| Crystal | System | Functional | Remark | Segregation energy at the most stable site, relative to an interstitial site in bulk Mo (negative = favorable segregation) [eV] |
|---|---|---|---|---|
| N at the Σ13 (431)[-111] symmetric tilt grain boundary in bcc Mo | one solute atom per 1.01 nm² | RPBE | the same calculation in r2SCAN missed its lab check | -1.50 |